Simulation summary

formula  space group  functional  result
NbRuSb half-Heusler  -  r2SCAN+rVV10  shear modulus 74 GPa; Young's modulus of elasticity 197 GPa
EuBiO2Br2  P4mm  r2SCAN+rVV10  cell volume per atom 20.4 Å^3/atom
KLu2F7  Cmmm, #65  DFT-r2SCAN  crystallographic density D_x 5.92 g/cm^3; energy relative to competing phases 41 meV atom⁻¹; cohesive energy (E_coh) 5.65 eV/atom
NaLa3CdO6  R-3c, #167  r2SCANh  ΔH_f -2.93 eV/atom